First-principles data

Calculations on one NH3 molecule in Si4O5N2 in non-crystalline form (at rest in the lowest-energy site of one cell, centered 2.41 Å from the nearest atom of the pristine glass, shortest contact H–O 1.53 Å) with r2SCAN+rVV10 (remark: a learned potential made the glass; bonds of the glass change) yield a highest harmonic eigenfrequency of the guest with the glass immobilised of 3450 cm⁻¹, a 2nd highest harmonic vibrational wavenumber of the guest in the rigid glass of 3230 cm⁻¹, a 3rd highest harmonic frequency of the guest (host atoms fixed) of 2910 cm⁻¹, a rigid-host harmonic frequency ω of guest mode 4 (in descending order of frequency) of 1640 cm⁻¹, a rigid-host harmonic frequency ω of guest mode 5 (in descending order of frequency) of 1590 cm⁻¹ and a rigid-host harmonic frequency ω of guest mode 6 (in descending order of frequency) of 1420 cm⁻¹.
Calculations on one Ar atom in SiO2 in non-crystalline form (at rest in the lowest-energy site of one cell, centered 3.05 Å from the nearest atom of the pristine glass, shortest contact Ar–O 3.10 Å) with r2SCAN+rVV10 (remark: a learned potential made the glass) yield a highest harmonic eigenfrequency of the guest with the glass immobilised of 110 cm⁻¹, a 2nd highest harmonic vibrational wavenumber of the guest in the rigid glass of 70 cm⁻¹ and a 3rd highest harmonic frequency of the guest (host atoms fixed) of 40 cm⁻¹.
Calculations on one CH4 molecule in organosilicate glass (SiCOH) with 25% of the bridging O atoms replaced by CH2 (Si32C16O48H32 supercell) (site of lowest insertion energy in one supercell, nearest atom of the unperturbed glass 2.81 Å from its center, tightest contact H–H 2.49 Å, thermal motion neglected) with r2SCAN+rVV10 (remark: the glass is a bond-switching model) yield a rigid-host harmonic frequency ω of guest mode 7 (in descending order of frequency) of 1320 cm⁻¹, a rigid-host harmonic frequency ω of guest mode 8 (in descending order of frequency) of 1310 cm⁻¹, a rigid-host harmonic frequency ω of guest mode 9 (in descending order of frequency) of 1310 cm⁻¹, a rigid-host harmonic frequency ω of guest mode 10 (in descending order of frequency) of 210 cm⁻¹, a rigid-host harmonic frequency ω of guest mode 11 (in descending order of frequency) of 160 cm⁻¹ and a rigid-host harmonic frequency ω of guest mode 12 (in descending order of frequency) of 110 cm⁻¹.
With r2SCAN+rVV10, we obtain for one CH4 molecule in phosphosilicate glass with one P to eight Si (modelled as Si32P4O74) (at one cell's lowest site, centred 2.77 Å from the nearest atom of the undisturbed glass, closest contact H to O 2.48 Å, at rest) (remark: the glass is a bond-switching model) a highest harmonic eigenfrequency of the guest with the glass immobilised of 3180 cm⁻¹, a 2nd highest harmonic vibrational wavenumber of the guest in the rigid glass of 3160 cm⁻¹, a 3rd highest harmonic frequency of the guest (host atoms fixed) of 3130 cm⁻¹, a rigid-host harmonic frequency ω of guest mode 4 (in descending order of frequency) of 3030 cm⁻¹, a rigid-host harmonic frequency ω of guest mode 5 (in descending order of frequency) of 1560 cm⁻¹ and a rigid-host harmonic frequency ω of guest mode 6 (in descending order of frequency) of 1540 cm⁻¹.